[HSE06 hybrid DFT] o-Hf0.5Zr0.5O2(100) on a-SiO2, Zr atom (bonded to 6 O at 2.04 to 2.28 Å; 3.8 Å from the defect's centre; 1.4 Å into the orthorhombic Hf0.5Zr0.5O2 from the interface) at an O vacancy with added H (charge +3; 1.4 Å into the amorphous SiO2 from the interface) in a stack (remark: one small model of the interface; the alloy is an ordered stand-in; includes a wider rearrangement of the stack; atoms move off their sites; the passivant doesn't stay bonded at the defect): ground-state intrinsic atomic orbital charge q_IAO of Zr = 1.66 e